A Pt atom (in a molecule with no bond to the surface; bonded to 8 C) of intact adsorbed Pt(MeCp)Me3 on clean NiAl(110) (at a coverage of 1.08/nm²) was studied in RPBE ΔSCF on r2SCAN+rVV10 geometries (remark: not checked against measurements; a charge-transfer final state, so the main line may lie higher; less sure for a transition metal in a compound), where its core-level Pt 4f7/2 binding-energy shift (relative to Pt bonded to 8 C in gaseous Pt(MeCp)Me3, after adding the adsorbate-free surface's work function) equals -0.78 eV. The (B(Ga)–V(Ga)) defect complex in gallium arsenide GaAs (charge 0, spin 3/2, about Cs symmetry, nucleus: As with 4 Ga at 2.45 to 2.47 Å, 8.35 Å from the atom with the most spin) was studied in PBEsol on HSE06 geometries (remark: the ground state is unsure; not a gapped ground state in this method; the isotropic part lacks core polarization; in a test radical the isotropic part was over 25% off the all-electron value), where its isotropic hyperfine coupling to arsenic-75 equals 9.59 MHz and its ⁷⁵As dipolar hyperfine coupling A_dip (A∥ = A_iso + 2A_dip) equals 5.21 MHz. Within r2SCAN+rVV10, a 5-atom Fe cluster on hydroxylated monoclinic HfO₂(1̄11), with 2.3 terminal OH and 2.3 bridging OH per nm² (most stable configuration found, no reaction with the surface) (remark: this method missed its lab check; rests on an intact structure that is metastable against reacting with the surface) is found to have an average adatom–adatom binding energy per atom of the cluster, isolated-adatom reference (positive = attractive) of 0.93 eV, an adatom detachment energy (one atom, final state an isolated adatom) of 1.73 eV, a formation energy per atom relative to the bulk metal of 1.87 eV, an Eb/n relative to isolated gas-phase atoms (positive = bound) of 3.02 eV and an energy to split into supported clusters of 3 and 2 atoms of 1.85 eV. a shorted capacitor of polar (Pca21) Hf0.5Zr0.5O2 (001) on Ti-ended TiN(111) and under Ta-ended TaN(111) (8 cation planes thick, ordered alloy, rock-salt TiN and rock-salt TaN strained to fit the film, abrupt single-domain model, polarization counted from cubic fluorite, at the top electrode) was studied in PBEsol on r2SCAN+rVV10 geometries (remark: the same calculation in r2SCAN+rVV10 missed its lab check; an electrode reconstructed; includes any change in the interface's bonding), where its electron barrier change ΔΦn upon polarization switching (away from the electrode minus toward it) equals -0.74 eV.